r²SCAN gives Ba₃Ge₂O₈Zn (space group P3̄m1) (remark: has imaginary modes; without LO-TO splitting) a highest Γ-point phonon frequency of 820 cm-1.